First-principles data

Q: What does G0W0 from r2SCAN (with r2SCAN's spin-orbit coupling added) give for CaHgCl4 in P21/c?
A: The calculated smallest direct gap from G0W0 with spin-orbit coupling is 4.16 eV and the lowest direct bandgap relative to the fundamental bandgap (one-shot GW with spin-orbit interaction) is 0.00 eV.

Task: estimate the r2SCAN+rVV10 result for InN$_5$Si$_2$Ti$_2$ in R$\bar{3}$m.
Answer: volume 12 Å³ per atom

Task: estimate the r2SCAN+rVV10 result for 6R-lead iodide in R$\bar{3}$m.
Answer: electron DOS mass 0.536 m₀, lightest principal electron mass 0.281 m₀, heaviest principal electron mass 2.456 m₀, interband spacing to the next-higher band at the electron band edge 0.95 eV, m*$_{DOS}$,h 1.13 m₀ and minimum eigenvalue of the hole effective-mass tensor 0.752 m₀

Task: estimate the DFT (PBEsol) result for AsCaNi in P6$_3$/mmc.
Answer: crystal density 5.10 g cm⁻³ and electronic density of states at the Fermi level N(E$_F$) 0.87 per eV per atom

Q: What does DFT (r2SCAN) give for GeIrLi$_4$ in Immm?
A: The formation enthalpy is -0.4 eV per atom.

Q: What does r2SCAN+D4 give for ZrNF in R-3m?
A: The calculated energy gap is 2.6 eV.

Task: estimate the DFT (r2SCAN) result for Al$_2$RaS$_4$ in I422.
Answer: net magnetization 0.0 μB/atom

Q: What does DFT (r2SCAN) give for Ni3Zn5 in Cmmm?
A: The fraction of incident solar radiation absorbed by a flat surface is 36 %, the LSPR quality factor −ε′/ε″ (λ = 633 nm) is 0.48, the reflectance at 633 nm is 55 %, the visible light transmission (VLT) at 10 nm film thickness is 40 %, the reflectivity difference ΔR between polarisations at λ = 633 nm is 19 points and the mean imaginary relative permittivity ε″ due to interband transitions in the 800–2500 nm range is 24.4.